Simulation summary

HSE06 on r²SCAN geometries run on amorphous InGaZnO4 of low density (4.75 g/cm³), Ga atom (bonded to 4 O; 3.01 Å from the defect) at an O vacancy holding two H (charge 0; as two H on metals; the missing O was bonded to 2 In, 1 Ga and 1 Zn; nearest metals In at 2.0 Å, Ga at 2.3 Å, In at 2.5 Å, Zn at 2.5 Å and Zn at 3.4 Å) (remark: such values missed their lab check; a learned potential made the glass) finished: ⁷¹Ga quadrupolar coupling constant C_Q = -20.8 MHz